DFT results

SevenNet-0 (machine-learned potential) predicts that TaSrBa2O6 (space group C2/m) (remark: without LO-TO splitting) has a highest Γ-point phonon frequency of 696 cm^-1.